Calculated properties

Formula; Symmetry; System; Method; Surface energy [J/m²]
orthorhombic TiNiSi; Pnma; (001) surface, ending in Ni over Si; r2SCAN; 2.7
(111) double perovskite Ba2HoRuO6 surface; -; top layer a half layer of Ho, then BaO3; r2SCAN; 1.6
(110) Ti2MnFe surface; Fm-3m; top layer Ti2MnFe, then Ti2MnFe; r2SCAN; 1.9
(110) BeP2 surface; C2/c; top layer 2 P, then BeP; r2SCAN; 1.1
C10H4O4Pb; P-1; (101) surface, ending in PbO over PbH8C19O5; r2SCAN+rVV10; 0.2
(001) BaZn(CN2)2 surface; Pbca; top layer N, then C; r2SCAN; 0.8
(010) Sr2ScGeSe5 surface; Cmc21; top layer a half layer of Se, then Se; r2SCAN+rVV10; 0.5
(100) BaZrSi2O7 surface; P21/c; top layer O, then O and Si; r2SCAN; 0.9
(010) Sc9Te2 surface; Cmc21; top layer Sc, then Sc (out of 3 Sc), 2 Sc (out of 3 Sc) and Sc; r2SCAN; 1.2
TiP2; Pnma; (100) surface, ending in P over P and Ti; r2SCAN; 1.3
(001) Ba3Al2Ge2 surface; Immm; top layer Ba, then Ge; r2SCAN; 0.3
(100) AlTi2O5 surface; Cmcm; top layer AlTi2O5, then AlTi2O5; r2SCAN; 1.1
(100) Ba2GaSnAs surface; P21/m; top layer As, then Ba; r2SCAN+rVV10; 0.4
(11-20) CdInPSe surface; R3m; top layer CdInPSe, then CdInPSe; r2SCAN+rVV10; 0.7
RhGa3; Cmcm; (111) surface, ending in Ga over Ga and Ga; r2SCAN; 1.1
(101) Mo5Ge3 surface; I4/mcm; top layer Mo, then Ge; r2SCAN; 1.8
(001) La2Ni5C3 surface; P4/mbm; top layer a half layer of La2Ni, then Ni4C3; r2SCAN; 1.6
(101) Np(P2S6)2 surface; I41/a; top layer 2 S, then S and P; r2SCAN; 0.2
(10-10) covellite CuS surface; P63/mmc; top layer Cu (out of Cu3S), then Cu2S (out of Cu3S) and 4 S; r2SCAN; 0.5
(10-10) GdH3 surface; P63/mmc; top layer a half layer of H, then GdH2; r2SCAN; 0.8
(110) NaErCl4 surface; P2/c; top layer Cl, then Cl; r2SCAN+rVV10; 0.3
(110) TiPd2 surface; I4/mmm; top layer TiPd2, then TiPd2; r2SCAN; 1.6
(201) Zr2SeS3 surface; C2/m; top layer S, then S, Zr, S and Zr; r2SCAN+rVV10; 0.3
(100) ScB4 surface; P4/mbm; top layer ScB, then B; r2SCAN; 2.5
(100) Hf4TiN5 surface; I4/m; top layer a half layer of TiN, then HfN; r2SCAN; 2.0
(10-10) La7Pd3 surface; P63mc; top layer La, then 2 La; r2SCAN; 0.8
(100) Ba2SrWO6 surface; I4/m; top layer O, then O and Ba2SrWO2; r2SCAN; 0.9
(100) L21 YAu2In surface; -; top layer a half layer of Au, then YIn; r2SCAN; 1.2
(10-11) YRh4Ga2Al surface; R-3m; top layer a half layer of Y, then Rh; r2SCAN; 2.0
(11-1) LiAlSi2O6 surface; C2/c; top layer Li, then O; r2SCAN; 1.4
(01-12) Hf5Al2C3 surface; R-3m; top layer Al, then Hf, Hf, C and HfC; r2SCAN; 2.0
(010) Ti2Se surface; Pnnm; top layer Ti, then TiSe; r2SCAN; 1.4